DFT results

Task: estimate the PET-OMAD-S (machine-learned potential) result for HgSn2Zn2Te5 [P1].
Answer: bulk modulus 25 GPa

Q: What does PET-OMAD-S+D3(BJ) (machine-learned potential) give for Pt2HfSSe5 [Cm] (remark: doubtful: it relaxed to a cell whose proportions differ from the given one's by over 8%)?
A: The bulk modulus is 55 GPa.

Q: What does PET-OMat-S (machine-learned potential) give for Co2PdPtNi5 [P-1] (P-1 order with 100% unlike pairs)?
A: The bulk modulus is 182 GPa.

Task: estimate the MACE-MPA-0 (machine-learned potential) result for PbBPO5 [P3221].
Answer: bulk modulus 87 GPa